Al₅N₄P (space group No. 44); optB86b-vdW; density of states within about 0.2 eV of the Fermi level: 0.055 states/eV per atom
ordered Hf₀.₅Zr₁.₅In (space group No. 164); DFT-PBEsol; density of states within about 0.2 eV of the Fermi level: 1.060 states/eV per atom
MoRu₂Ni₂ (space group No. 107), [001], [110] shear strain component = +1.5%; DFT (r2SCAN); density of states within about 0.2 eV of the Fermi level: 1.144 states/eV per atom; energy relative to the unstrained cell: 1.554 meV/atom; shear stress: 2.600 GPa
ordered CGe₀.₅Si₃.₅ (space group No. 44); vdW-DF-cx; density of states within about 0.2 eV of the Fermi level: 0.064 states/eV per atom
YNiB2 (space group Amm2), at 6 GPa; HISS; density of states within about 0.2 eV of the Fermi level: 0.327 states/eV per atom; mean Fermi velocity: 4.241 10⁵ m/s
Pt₃Ni₂ (space group No. 12); HISS; density of states within about 0.2 eV of the Fermi level: 0.290 states/eV per atom; spin polarisation near the Fermi level: -8.91 %; largest spin moment on one atom: 1.436 μB
Ti₂ZnN (space group No. 166); DFT (r2SCAN); density of states within about 0.2 eV of the Fermi level: 0.603 states/eV per atom; mean Fermi velocity: 3.073 10⁵ m/s; Drude plasma energy (mean over directions): 3.821 eV; Drude plasma energy (in the basal plane): 3.960 eV; Drude plasma energy (along c): 3.525 eV; resistivity times mean free path, ρλ (mean over directions): 12.47 10⁻¹⁶ Ω m²
Zr₂Mo₂CN₃ (space group No. 65); DFT (r2SCAN); density of states within about 0.2 eV of the Fermi level: 0.496 states/eV per atom
Ga4N3As (space group Pmm2); DFT-PBEsol; density of states within about 0.2 eV of the Fermi level: 0.095 states/eV per atom
CoPt₃ (space group No. 12), +3.6% biaxial strain parallel to (001), zero out-of-plane strain; hybrid DFT (HSE06); density of states within about 0.2 eV of the Fermi level: 0.472 states/eV per atom; spin polarisation near the Fermi level: -38.43 %; largest spin moment on one atom: 2.539 μB; energy relative to the unstrained cell: 53.05 meV/atom; mean in-plane stress, positive in tension: 14.47 GPa [observed: unstrained CoPt3 (Cu3Au type, Pm-3m): ordered moment 1.64 μB (for Co, atomically ordered)]
Mo₂Ru (space group No. 67); rev-vdW-DF2; density of states within about 0.2 eV of the Fermi level: 1.073 states/eV per atom
BaMoN2 (space group P4/nmm); hybrid DFT (HSE06); density of states within about 0.2 eV of the Fermi level: 0.432 states/eV per atom
La₂BiSb₂ (space group No. 71); TM; density of states within about 0.2 eV of the Fermi level: 0.562 states/eV per atom
SrPdCd₄ (space group No. 216); MS0; density of states within about 0.2 eV of the Fermi level: 0.079 states/eV per atom
Ti₂Ru₂CN (space group No. 44); hybrid DFT (HSE06); density of states within about 0.2 eV of the Fermi level: 0.455 states/eV per atom
Ti2Mo2N3 (space group C2/m); WC; density of states within about 0.2 eV of the Fermi level: 0.508 states/eV per atom
Fe₂Ni₂Al (space group No. 166); DFT-PBEsol; density of states within about 0.2 eV of the Fermi level: 1.045 states/eV per atom; spin polarisation near the Fermi level: -54.65 %; largest spin moment on one atom: 2.397 μB
IrNiCu (space group No. 107), P = 5 GPa; DFT-PBEsol; density of states within about 0.2 eV of the Fermi level: 1.274 states/eV per atom; mean Fermi velocity: 2.673 10⁵ m/s
W₃Hg (space group No. 223); HISS; density of states within about 0.2 eV of the Fermi level: 0.184 states/eV per atom
VWIrPt (space group Pmmm); DFT (LDA); density of states within about 0.2 eV of the Fermi level: 0.530 states/eV per atom; mean Fermi velocity: 5.787 10⁵ m/s
Au₆InSn (space group No. 225); MS2; density of states within about 0.2 eV of the Fermi level: 0.308 states/eV per atom
4H hexagonal Ag, ε_biax = -2% in the (0001) plane; r2SCAN-L; density of states within about 0.2 eV of the Fermi level: 0.276 states/eV per atom; mean Fermi velocity: 13.84 10⁵ m/s; mean in-plane stress, positive in tension: -3.558 GPa
IrB (space group P63/mmc); r2SCAN+SOC; density of states within about 0.2 eV of the Fermi level: 0.147 states/eV per atom
W₂N (space group No. 194); DFT-PBEsol; density of states within about 0.2 eV of the Fermi level: 0.629 states/eV per atom